{"compound": "palladium indium titanium telluride PdInTiTe3", "space_group": "No. 11", "method": "r2SCAN+rVV10", "ε2^inter(3 eV)": 14, "ε2^inter(5 eV)": 8.1}